First-principles data

crystal, system, functional, transition-state N–O distance (reacting atoms) [Å], transition-state N–Mo distance (reacting atoms) [Å], transition-state O–Mo distance (reacting atoms) [Å]
bare Mo(110), "reaction Mo(MeCp)(CO)2(NO) → O* + C8H7MoNO2* (Mo(MeCp)(CO)2(NO) = dicarbonyl(methylcyclopentadienyl)(nitrosyl)molybdenum) at a full inhibitor layer of aniline (bound by aniline → C6H6N* + ½ H2; 2.6 per nm²), less one molecule per cell,, 1.54 nm² cell", r²SCAN+rVV10, 1.66, 2.07, 2.87